Compound  Space group  Functional  Principal component of the electric field gradient at the magnesium site [×10²¹ V/m²]  (V_xx − V_yy)/V_zz at the Mg site  Magnitude of e²qQ/h at the Mg site [MHz]  Highest ν_NQR(Mg) [MHz]  Principal component of the electric field gradient at the zinc site [×10²¹ V/m²]  (V_xx − V_yy)/V_zz at the Zn site
LaYMgZn  P4mm  DFT-r2SCAN  -0.17  0.00  0.808  0.242  -0.73  0.00